Simulation summary

Rb2Pu2ZrS6 in C2/m was studied in r2SCAN+rVV10, where its energy above the hull (EAH) equals 11 meV/atom, its atomisation energy per atom equals 4.97 eV/atom, its density equals 4.91 g cm⁻³ and its DFT+SOC formation energy equals -1.911 eV/atom. C15 LaMg2 in Fd-3m was studied in r²SCAN, where its density of states at the Fermi level equals 0.74 per eV per atom.